According to r2SCAN meta-GGA, tetragonal K2MgGeSe4 [I-42m] (+3.6% biaxial strain in the (110) plane) has a static k value of 8.5.
At the r²SCAN+D3(BJ) level, BNbO4 [F-43m] (+2% biaxial strain in the (001) plane, other dimensions held) shows a static k value of 6.0.
According to r2SCAN meta-GGA, tetragonal RbK4CuO2S [P4/mmm] has a static k value of 8.2.
According to DFT (PBEsol), BeCdZn2S4 [R3m] (+3% biaxial strain in the (0001) plane, other dimensions held) has a static k value of 10.1.
At the DFT (PBEsol) level, GaAlNSb [Cc] (remark: doubtful) shows a static k value of 22.1.
At the DFT (PBEsol) level, Ag3NbS2Se2 [Cmm2] shows a static k value of 6.1.
According to r2SCAN meta-GGA, hexagonal ZnTe [P63mc] has a static k value of 10.4. In experiments on ZnTe (zincblende, F-43m), the static permittivity is 10.4.
According to DFT (PBEsol), chalcopyrite CuBSe2 (+0.5% biaxial strain in the (001) plane) has a static k value of 10.8.
According to DFT (PBEsol), orthorhombic SrSnO3 [Cmcm] (+0.8% uniaxial strain along [100]) has a static k value of 13.0. In the lab, unstrained SrSnO3 (Pnma) shows a static permittivity of 12 (ceramic).
At the r2SCAN meta-GGA level, tetragonal Ag2CdI4 [I-42m] (+2.4% biaxial strain in the (100) plane, other dimensions held) shows a static k value of 6.4.
At the DFT (PBEsol) level, KAgPtF6 [P312] (on the lattice of RbAgPtF6) shows a static k value of 6.4.
At the r²SCAN+D3(BJ)-ATM level, tetragonal LaVO4 [I41/a] (at 1.5 GPa) shows a static k value of 17.0.
According to DFT (PBEsol), SrSi4O9 [P-6c2] has a static k value of 9.6.
According to r2SCAN meta-GGA, tetragonal ordered K0.5Rb0.5BrF [I4mm] has a static k value of 7.8.
According to r2SCAN meta-GGA, Au2Al2S3Se [C2] (on the lattice of Ag2Al2S3Se) has a static k value of 10.3.
According to r2SCAN meta-GGA, Ca6S5Se [C2/m] (at 4 GPa) has a static k value of 9.9.